a-Ga-Zn-O (cation ratio Ga:Zn = 1:5), 10 O atoms (those within 4 Å of the defect) at an O vacancy (charge +2; the missing O was bonded to 1 Ga and 3 Zn; nearest metals Zn at 2.3 Å, Zn at 2.4 Å, Zn at 2.5 Å, Ga at 3.1 Å and Zn at 3.4 Å) by DFT (r2SCAN) (remark: not checked against measurements; a learned potential made the glass; includes a lasting rearrangement of the glass; without the cell's charged background, about 0.2 eV higher per unit of positive charge) => mean initial-state O 1s binding-energy shift (relative to the same atoms without the defect) 0.23 eV
amorphous-phase InGaZnO$_4$, 11 O atoms (those within 4 Å of the defect) at an O vacancy (charge +2; the missing O was bonded to 4 Zn; nearest metals Zn at 2.3 Å, Zn at 2.4 Å, Zn at 2.4 Å, Zn at 3.3 Å and Zn at 3.4 Å) by DFT (r2SCAN) (remark: not checked against measurements; a learned potential made the glass; without the cell's charged background, about 0.2 eV higher per unit of positive charge) => mean initial-state O 1s binding-energy shift (relative to the same atoms without the defect) 0.12 eV
a-Ga-Zn-O (cation ratio Ga:Zn = 2:1), 11 non-hydroxyl O atoms (those within 4 Å of the defect) at interstitial H (charge -1; as a hydroxyl; nearest metals Ga at 2.4 Å, Zn at 2.5 Å, Ga at 2.7 Å, Zn at 2.8 Å and Ga at 2.9 Å) by DFT (r2SCAN) (remark: not checked against measurements; a learned potential made the glass; metals trap two of the electrons; includes a lasting rearrangement of the glass; without the cell's charged background, about 0.2 eV higher per unit of positive charge) => mean initial-state O 1s binding-energy shift (relative to the same atoms without the defect) -0.10 eV
a-In-Ga-O (cation ratio In:Ga = 3:1), 14 O atoms (those within 4 Å of the defect) at an O vacancy holding one H (charge -1; as H on metal; the missing O was bonded to 3 In and 1 Ga; nearest metals Ga at 1.7 Å, In at 1.9 Å, In at 2.4 Å, In at 2.5 Å and In at 3.6 Å) by DFT (r2SCAN) (remark: not checked against measurements; a learned potential made the glass; it may ionize in a larger cell; metals trap two of the electrons, and in HSE06 such forms are almost never as stable as charge +1; without the cell's charged background, about 0.2 eV higher per unit of positive charge) => mean initial-state O 1s binding-energy shift (relative to the same atoms without the defect) -0.12 eV